Calculated properties

r2SCAN run on a-InZnO (In:Zn = 2:1), O atom (bonded to 2 In and 2 Zn; 3.52 Å from the defect) at an O vacancy holding one H (charge -1; as H on metal; the missing O was bonded to 2 In and 1 Zn; nearest metals In at 1.4 Å, In at 2.0 Å, Zn at 3.1 Å, Zn at 3.2 Å and In at 3.7 Å) (remark: not checked against measurements; a learned potential made the glass; metals trap two of the electrons, and in HSE06 such forms are almost never as stable as charge +1; includes a lasting rearrangement of the glass; without the cell's charged background, about 0.2 eV higher per unit of positive charge; with the core hole its sign may differ) finished: initial-state O 1s binding energy relative to the average for oxygen in the defect-free film = 0.04 eV, O 1s binding energy shift without final-state effects, relative to the same atom in the absence of the defect = 0.10 eV
transition-state theory on RPBE//r2SCAN+rVV10 run on clean (10-10) face of InN, reaction N2H4(g) → NH2* + NH2* (dissociative adsorption; NH2 goes to the N atom and NH2 to the In atom) at two top atoms that face each other across a trough (bare In and bare N), 1.61 nm² cell (remark: r2SCAN+rVV10 missed its lab check on barriers; a barrierless path may exist) finished: log₁₀ of the rate of crossing the barrier from the gas, per free site, in s⁻¹, at p = 1 Torr and T = 550 °C = -2.5, log₁₀ of the rate of crossing the barrier from the gas, per free site, in s⁻¹, at p = 1 Torr and T = 700 °C = -1.7, log10[k(400 °C)/s⁻¹], starting from the adsorbed state = 1.4, log10[k(550 °C)/s⁻¹], starting from the adsorbed state = 3.8, log10[k(700 °C)/s⁻¹], starting from the adsorbed state = 5.5
LAK on r2SCAN geometries run on a-InZnO (In:Zn = 1:1), O atom (bonded to 1 In and 3 Zn; 2.77 Å from the defect) at an O vacancy (charge +2; the missing O was bonded to 1 In and 2 Zn; nearest metals Zn at 2.1 Å, Zn at 2.1 Å, In at 2.5 Å, In at 3.4 Å and Zn at 3.5 Å) (remark: such values missed their lab check; a learned potential made the glass) finished: ¹⁷O quadrupole coupling C_Q (eQV_zz/h) = 1.97 MHz
LC-ωPBE-D3(BJ)/SMD//B3LYP-D4 run on aqueous ScCl₂(H₂O)-OSc(OH)₂(H₂O) + HF reaction (Sc–O cleavage, Sc₂O₃ cluster model), 3 further explicit waters, etchant at 1 mol/L, a path on which the metal first binds the new group (remark: this method missed its lab check; includes the metal's uptake of water; the metal may hold too few waters; forms with a further bridge, which can be much lower, were left out) finished: ΔG of the reactant complex vs. separated reactants (25 °C) = -93.1 kJ mol⁻¹, Gibbs free energy of the first transition state (Sc-F bond formation) relative to the separated reactants at 25 °C = -68.3 kJ mol⁻¹, G(intermediate) − G(separated reactants) at 25 °C (bond intact, new non-aqua ligand on the metal) = -144.9 kJ mol⁻¹, Gibbs free energy change ΔG on going from the separated reactants to the second TS (Sc–O scission) at 25 °C = -89.6 kJ mol⁻¹, ΔG of the product complex vs. separated reactants (25 °C) = -107.5 kJ mol⁻¹
rev-vdW-DF2 run on BCl₃ adsorbed on the bare (0001) facet of Re, coverage 0.95 per nm², reacted: split into BCl2 (on Re) and Cl (on Re), 1 B-Cl bond opened (remark: the same calculation in r2SCAN+rVV10 missed its lab check; other products may be lower) finished: adsorption energy with surface reaction, referenced to the gas-phase molecule (exothermic negative) = -2.31 eV
r2SCAN+rVV10//rev-vdW-DF2 run on HCOOH* → COOH* + H* on Rh(211) at an hfac precoverage of 1.7 nm⁻², 1.78 nm² cell, hfac: hexafluoroacetylacetonate (remark: the same calculation in rev-vdW-DF2 missed its lab check on clean surfaces' barriers; the layer has a lower arrangement that the search missed; the search may have missed a lower arrangement of the layer; the saddle is mainly another motion than the bond's breaking; the slab's lower magnetic state isn't used; the clean surface's cell may differ in width) finished: change in apparent activation energy relative to the clean surface, both measured from the gas phase = 0.25 eV
HSE06//r2SCAN+rVV10 run on In₀.₅Ga₀.₅As(110) + 2.7 Cl/nm² (adsorbed on the bare surface), 1.46 nm² cell (remark: a rebuilt layer, which a real surface needn't reach; r2SCAN+rVV10 missed its lab check on level shifts; the alloy is an ordered stand-in) finished: ΔV_vac relative to the unmodified surface, referenced to the bulk-like potential in the slab interior = 0.99 eV
r2SCAN with HSE06 band edges run on ZrHfO₄ (#65), La_{Zr} center, in the growth that favours it most, with chemical potentials relative to the elements of -8.08 eV for La and -9.04 eV for Zr (remark: the host itself is unstable; the chemical potentials are unsure; not checked against measurements) finished: formation energy (charge +1, Fermi level at VBM) = 2.65 eV
r2SCAN run on MgZnO₂:Hf (space group Pmc2₁) with Hf substituting 12.5% of Mg, [Hf_Mg] = 2.6×10²¹ cm⁻³, ordered alloy, periodic array of neutral dopants, at the undoped r2SCAN lattice, site symmetry m, no spin-orbit coupling (remark: not checked against measurements; the host is distorted throughout the cell) finished: VBM energy of the doped crystal relative to the pristine VBM, after alignment at the host cores = -0.195 eV, valence-band-edge spectral weight after doping = 74 %, proportion of the VBM wavefunction residing on Hf = 0.3 %
r2SCAN + T-matrix run on zinc-blende GaSb (#216), Sb vacancy, charge +3 (remark: not checked against measurements; the defect's scattering is probably a little low; a charged defect's resonance can depend on the cell's size; a lower structure may have been missed; this charge state may not be the stable one) finished: lowest phonon scattering resonance frequency (sharp or broad) from phase-shift analysis = 2.6 THz
rev-vdW-DF2//r2SCAN+rVV10 run on Si(100)-(2×1) passivated with one Cl per dimer atom (two per dimer), etch step (*Ge)SiCl3 + *Si-Cl → *Ge-*Si + SiCl4(g), where the two that stay were already bonded before the step (SiCl4 leaving, with a neighbour's Cl; once the site has reacted with 2 Cl2; Ge in place of two of the site's Si neighbours), 1.18 nm² cell (remark: not checked against measurements; includes the strain of a crowded layer; the atom is taken from another neighbour than the equation's) finished: reaction energy to the separated products, at the best site found = -1.57 eV
binary-encounter-Bethe (BEB) theory on G0W0 levels//ωB97X-D3(BJ) run on gaseous BiBr, name: bismuth monobromide (remark: not checked against measurements) finished: total electron impact ionisation cross-section at 70 eV = 9.66 Å², total electron impact ionisation cross-section at 100 eV = 8.71 Å², total electron impact ionisation cross-section at 200 eV = 6.21 Å², total electron impact ionisation cross-section at 500 eV = 3.36 Å², total electron impact ionisation cross-section at 1000 eV = 1.97 Å²
r2SCAN+rVV10//rev-vdW-DF2 run on the reaction CH3CH2OH* → CH3CHOH* + H* on Ru(0001) precovered with 4.9 C2H5 per nm², 1.02 nm² cell (remark: not checked against measurements; the layer has a lower arrangement that the search missed; the search may have missed a lower arrangement of the layer) finished: reaction energy with each species adsorbed separately = 0.15 eV
HSE06//r2SCAN+rVV10 run on mixed H/Cl-terminated Ge(110), made from the one-H-per-top-Ge-atom surface by replacing 6.6 H per nm² with Cl, reaction H(surface) + 1/2 Cl2(g) → Cl(surface) + 1/2 H2(g), 1.36 nm² cell (remark: r2SCAN+rVV10 missed its lab check on metals) finished: mean ΔE_rxn from zero up to this coverage = -1.32 eV
ωB97M-V//ωB97X-D3(BJ) run on gas-phase dissociation Zr(NCO)(NMe2)3⁺ → Zr(NCO)(NMe2)2⁺ + NMe2 (remark: not checked against measurements) finished: dissociation energy (T = 0 K) = 2.37 eV
harmonic transition-state theory on r2SCAN+rVV10//rev-vdW-DF2 run on Ni(C₂H₅)Cl(ads) → NiCl(ads) + C₂H₅(ads) on Ni₂Al₃(10-11) with Al termination (remark: the same calculation in rev-vdW-DF2 missed its lab check on barriers) finished: decadic logarithm of the forward rate coefficient in s⁻¹ at 200 °C = 6.3, decadic logarithm of the forward rate coefficient in s⁻¹ at 300 °C = 7.4, decadic logarithm of the forward rate coefficient in s⁻¹ at 400 °C = 8.1, log10 of the reverse rate constant in s⁻¹ at 300 °C, per site at unit coverages = 4.8
r2SCAN ΔSCF on r2SCAN+rVV10 geometries run on bare Cu(111), O atom (in CO; bonded to C; one of 2 alike) of the adsorbed product of the step Co(C5H5)(CO)* → Co(C5H5)* + CO* (earlier: CoCp(CO)2 dissociates at its bond to CO), coverage 1.14 per nm² (remark: its lab check passed, but had no case like this; may be in another magnetic state; the product may have lower forms) finished: O 1s core-level binding energy relative to EF (calibrated against one experimental peak) = 531.36 eV
HSE06 run on 4H-SiC (#186), P_{Si}–V_{Si} complex, on the hexagonal site of Si and the quasi-cubic site of Si, net spin 3 μB at charge 0 and 2 μB at charge -1, in a metastable form at charge 0 (remark: such barriers missed their lab check, and real ones can be far lower) finished: Marcus barrier for electron capture in charge state 0 = 1.20 eV, classical hole-capture energy barrier from the crossing of the configuration-coordinate curves, initial charge -1 = 1.80 eV, Marcus-theory energy barrier to hole capture, initial charge -1 = 1.73 eV
r2SCAN run on bixbyite Y₂O₃, Bi_{Y} center, in its lowest form at each charge (remark: not checked against measurements) finished: relaxation volume for q = +2, EF at the VBM = -1.9 Å³, charge-state +2 relaxation volume, Fermi level pinned to the conduction band edge = 6.8 Å³, dE_f/dε_∥ ((001) biaxial strain, tension positive, charge state +2, EF = E_VBM) = 18 meV/%, strain sensitivity of the defect formation energy under [110] uniaxial tensile stress, signed minimum over orientations (q = +2, Fermi level at VBM) = -1 meV/%, upper limit over orientations of the formation energy vs. tensile strain slope, uniaxial stress along [110], charge +2, Fermi energy at the valence band edge = 15 meV/%
r2SCAN run on wurtzite GaN (P63mc), Li on Ga's site next to Mn on Ga's site, in its lowest form at each charge (remark: not checked against measurements) finished: relaxation volume for q = -2, EF at the VBM = 2.8 Å³, charge-state -2 relaxation volume, Fermi level pinned to the conduction band edge = -8.6 Å³, dE_f/dε_∥ ((001) biaxial strain, tension positive, charge state -2, EF = E_VBM) = -17 meV/%, strain sensitivity of the defect formation energy under [100] uniaxial tensile stress, signed minimum over orientations (q = -2, Fermi level at VBM) = -21 meV/%, upper limit over orientations of the formation energy vs. tensile strain slope, uniaxial stress along [100], charge -2, Fermi energy at the valence band edge = 2 meV/%
r2SCAN with a full core hole run on amorphous Ga-Zn oxide (Ga:Zn = 5:1), O atom (neighbours Ga at 1.80 Å (which has 4 O), Ga at 1.87 Å (5 O), Ga at 2.12 Å (6 O)), defect-free, quenched sample 7, 1 eV broadening, energy scale calibrated to ZnO's measured peak (remark: such values missed their lab check; a learned potential made the glass) finished: O K-edge onset energy (σ = 0.25 Mb) = 532.50 eV, O K-edge absorption centroid position in the 528–548 eV window = 538.87 eV, O K-edge XAS peak position (1st of 3 peaks) = 535.1 eV, position of the 2nd of 3 oxygen K-edge absorption peaks = 540.6 eV, O K-edge XANES peak position (peak 3 of 3) = 544.9 eV
r2SCAN run on MgZnO₂:Ga (space group Pmc2₁) with Ga substituting 6.25% of Mg, [Ga_Mg] = 1.3×10²¹ cm⁻³, ordered alloy, periodic array of neutral dopants, at the undoped r2SCAN lattice, no spin-orbit coupling (remark: the same calculation in HSE06 missed its lab check) finished: rigid-band optical effective mass of the undoped host along the a axis at the same electron density = 0.496 m₀, electron optical effective mass along b from the rigid bands of the pristine host at equal carrier density = 0.516 m₀, rigid-band optical mass m*_opt along c of the undoped crystal at matched electron density = 0.505 m₀
HSE06 run on ferroelectric orthorhombic HfO₂, Si_{Hf} center, net spin 1 μB at charge -1 and 0 μB at charge -2 (remark: such values missed their lab check) finished: energy released on relaxing charge state -1 from the equilibrium geometry of charge state -2 to its own = 1.38 eV, Huang–Rhys factor on the q = -1 potential energy surface, starting from the q = -2 structure = 31, ħω_eff, charge state q = -1, along the -1/-2 configuration coordinate = 40 meV, energy released on relaxing charge state -2 from the equilibrium geometry of charge state -1 to its own = 1.12 eV, Huang–Rhys factor on the q = -2 potential energy surface, starting from the q = -1 structure = 27, ħω_eff, charge state q = -2, along the -1/-2 configuration coordinate = 36 meV
r2SCAN + a Boltzmann size-effect model run on CaAg2 (Imma), (100) top surface, current along [010], single crystal with fully diffuse surfaces (remark: not checked against measurements; its bulk resistivity comes from a calculation that missed its lab check) finished: ρ(295 K) of a square wire, w = h = 5 nm = 39.5 μΩ cm, ρ(295 K) of a square wire, w = h = 10 nm = 25.1 μΩ cm, ρ(295 K) of a square wire, w = h = 20 nm = 17.5 μΩ cm
ωB97M-V//ωB97X-D3(BJ) run on gaseous MnCp(CO)(NCMe), name: (acetonitrile)(carbonyl)(cyclopentadienyl)manganese (remark: not checked against measurements; a ground state's spin is unsure; spin-contaminated) finished: vertical detachment energy (VDE) of the structurally rearranged anion = 1.63 eV
r2SCAN run on (30-31)[1-210] symmetric tilt grain boundary in hcp Ti (remark: this method missed its lab check; r2SCAN puts another bulk phase lower; may depend on the cell's size) finished: GB energy = 0.610 J m⁻², V_exc/A = 0.16 Å
optB88-vdW//rev-vdW-DF2 run on the reaction MoO2(acac)2* + H* → MoO2(acac)* + Hacac* on Mo(111), Hacac: acetylacetone (enol), acac: acetylacetonate (remark: the same calculation in rev-vdW-DF2 missed its lab check; probably too high; only an estimate, as no saddle converged) finished: activation barrier from reactants adsorbed at infinite separation = 1.07 eV
r2SCAN run on amorphous Ga-Zn oxide (Ga:Zn = 1:5), O atom (bonded to 4 Zn; 3.08 Å from the defect) at an O vacancy holding one H (charge +1; as H on metal; the missing O was bonded to 1 Ga and 2 Zn; nearest metals Zn at 1.7 Å, Zn at 1.9 Å, Ga at 2.4 Å, Zn at 2.8 Å and Zn at 2.8 Å) (remark: such values missed their lab check; a learned potential made the glass) finished: ¹⁷O quadrupole coupling C_Q (eQV_zz/h) = -1.66 MHz, asymmetry ηQ of the quadrupole coupling tensor = 0.75
PBEsol ΔSCF on HSE06 geometries run on coherent epitaxial Si₀.₅Ge₀.₅ film on Si(001), Ge atom (bonded to 2 Si at 2.42 to 2.47 Å and 1 Ge at 2.45 Å; 2.1 Å from the defect's centre; 6.4 Å into the Si0.5Ge0.5 from the interface) at a Ge vacancy (charge -1; spin moment 1 μB; 7.8 Å into the Si0.5Ge0.5 from the interface) in a stack (remark: atoms' shifts narrowly missed their lab check; one small model of the interface; the mean of any spin-split line) finished: defect-induced shift in the Ge 2p binding energy of the same atom = -0.73 eV
LAK with a full core hole on r2SCAN geometries run on a-InGaO (In:Ga = 2:1), O atom (neighbours In at 2.07 Å (which has 5 O), In at 2.08 Å (5 O), In at 2.24 Å (6 O)), defect-free, quenched sample 5, 1 eV broadening, energy scale calibrated to ZnO's measured peak (remark: not checked against measurements; a learned potential made the glass) finished: O K-edge absorption intensity at the top of peak 1 of 3 (as a cross section) = 0.76 Mb, oxygen K-edge photoabsorption cross section at peak 2 of 3 = 0.92 Mb, absolute height of the 3rd of 3 oxygen K-edge absorption peaks = 0.47 Mb
RPBE on r2SCAN+rVV10 geometries run on a shorted capacitor of polar (Pca21) Hf0.5Zr0.5O2 (001) between Mo(110) electrodes, 8 cation planes thick, ordered alloy, bcc Mo strained to fit the film, abrupt single-domain model, polarization counted from cubic fluorite, polarized from bottom to top, with one added H atom between cation planes 5 and 6 from the bottom, one per 79 Å², neutral cell (remark: not checked against measurements; includes a change in the film far from the defect) finished: hydrogen insertion energy referenced to H₂ at 0 K, uncorrected = 1.44 eV
RPBE run on V_O near the interface of m-HfO₂ (001) over amorphous SiO₂, 0.5 Å into the monoclinic HfO2 from interface 2, total charge 0, reaction: the O vacancy + H2 → 2 H on its cations (remark: one path at one site in one model; the start is hardly a minimum; not checked against measurements) finished: energy change from the isolated neutral site and gaseous H₂ to the initial state = 1.68 eV